* amorphous Ga-Zn oxide (Ga:Zn = 1:1), O atom (bonded to 2 Ga and 2 Zn at 1.85 to 2.18 Å), defect-free, quenched sample 6: LAK on r²SCAN geometries (remark: such values missed their lab check; a learned potential made the glass) ¹⁷O QCC (C_Q) 2.06 MHz
* In-Zn-O in the amorphous phase (In:Zn at. ratio 1:5), O atom (bonded to 4 Zn; 3.77 Å from the defect) at interstitial H (charge +1; as a hydroxyl; nearest metals Zn at 2.4 Å, Zn at 2.5 Å, Zn at 2.5 Å, Zn at 2.6 Å and In at 2.7 Å): HSE06 on r²SCAN geometries (remark: such values missed their lab check; a learned potential made the glass) ¹⁷O QCC (C_Q) 1.25 MHz
* In-Zn-O in the amorphous phase (In:Zn at. ratio 5:1), O atom (neighbours In at 2.15 Å (which has 6 O), In at 2.16 Å (5 O), In at 2.18 Å (6 O), In at 2.31 Å (5 O); 2.44 Å from the defect) at an O vacancy holding one H (charge +1; as H on metal; the missing O was bonded to 4 In; nearest metals In at 2.1 Å, In at 2.2 Å, In at 2.2 Å, In at 2.4 Å and In at 3.8 Å): r2SCAN (remark: such values missed their lab check; a learned potential made the glass; includes a lasting rearrangement of the glass) ¹⁷O QCC (C_Q) 2.30 MHz, quadrupolar asymmetry parameter η_Q 0.33
* amorphous Ga-Zn oxide (Ga:Zn = 2:1), O atom (bonded to 2 Ga and 1 Zn at 1.81 to 2.01 Å), defect-free, quenched sample 3: LAK on r²SCAN geometries (remark: such values missed their lab check; a learned potential made the glass) ¹⁷O QCC (C_Q) 5.27 MHz